DFT results

rhombohedral intermetallic Ca6Rh [R-3] / r²SCAN+rVV10 / total magnetic moment per atom: 0.00 μ_B/atom
RbNi4O8 [Cmcm] / r²SCAN+rVV10 (remark: the magnetic order is undecided) / total magnetic moment per atom: 0.08 μ_B/atom
tetragonal intermetallic MnPt2Be [I4/mmm] / DFT (r2SCAN) / total magnetic moment per atom: 0.00 μ_B/atom
tetragonal Zr4AlAs (zirconium aluminum arsenide) [P4/mcc] / DFT (r2SCAN) / total magnetic moment per atom: 0.00 μ_B/atom
tetragonal Ba2Mn3FeAs4 (barium manganese iron arsenide) [P4_2/mcm] / DFT (r2SCAN) / total magnetic moment per atom: 0.00 μ_B/atom
triclinic (C2H4O2)2(Cl2) [P-1] / r²SCAN+D4 / total magnetic moment per atom: 0.00 μ_B/atom
BiHfTaS6 [R3] / r²SCAN+rVV10 / total magnetic moment per atom: 0.00 μ_B/atom
Cs3Mn2O8 [R-3m] / DFT (r2SCAN) (remark: the magnetic order is undecided) / total magnetic moment per atom: 0.08 μ_B/atom
tetragonal KCl3 (potassium chloride) [P4/nmm] / DFT (r2SCAN) / total magnetic moment per atom: 0.00 μ_B/atom
orthorhombic ZnNi3Fe2O8 (zinc nickel iron oxide) [Imm2] / DFT (r2SCAN) / total magnetic moment per atom: 0.71 μ_B/atom
K3Mg2PbBi3 [P2/c] / r²SCAN+rVV10 / total magnetic moment per atom: 0.00 μ_B/atom
hexagonal intermetallic LaCo2 [P6/mmm] / DFT (PBE) / total magnetic moment per atom: 0.00 μ_B/atom